- Fe3Sb(PO4)6 (No. 146): r2SCAN+U orbital-resolved DOS at E_F for Fe 3d (eV⁻¹ per Fe atom) 0.081, orbital-resolved DOS at E_F for Sb 5s (eV⁻¹ per Sb atom) 0.001, orbital-resolved DOS at E_F for Sb 5p (eV⁻¹ per Sb atom) 0.003, orbital-resolved DOS at E_F for P 3p (eV⁻¹ per P atom) 0.006, orbital-resolved DOS at E_F for O 2p (eV⁻¹ per O atom) 0.30
- Ni6RhPt (No. 123): r2SCAN meta-GGA orbital-resolved DOS at E_F for Ni 3d (eV⁻¹ per Ni atom) 1.21, orbital-resolved DOS at E_F for Rh 4d (eV⁻¹ per Rh atom) 0.81, orbital-resolved DOS at E_F for Pt 5d (eV⁻¹ per Pt atom) 0.58